Calculations on an ordered alloy with Nb on 1 of 16 Mo sites in Mo in Im-3m (neutral Mo15Nb cell of symmetry Pm-3m, in tension along [100], other stresses relaxed) with DFT (r2SCAN) yield a d(Mo–Mo) (most elongated Mo–Mo bond, tensile strain ε = 12.5%) of 3.618 Å, a d(Mo–Mo) (most elongated Mo–Mo bond, tensile strain ε = 15%) of 3.750 Å and a d(Mo–Mo) (most elongated Mo–Mo bond, tensile strain ε = 17.5%) of 3.888 Å.